PET-OMat-S (machine-learned potential) predicts that willemite-II Si3N4 (space group I-43d) has a ΔE (vs. P31c phase) of 98.83 meV per atom.